{"formula": "wz-AlN:Li,Hf with 4.17% Li and 8.33% Hf as percentages of all cation sites", "case": "stress-free, one quasi-random Al42Hf4Li2N48 cell, uniform polarization reversal through the layered hexagonal structure", "xc": "LDA", "remark": "the same calculation in r2SCAN+rVV10 missed its lab check; real films switch at far lower fields", "forward intrinsic coercive field (maximum-slope estimate from the switching path) [MV/cm]": 18.8, "Ec,int from the path's maximum slope, backward direction [MV/cm]": 18.6}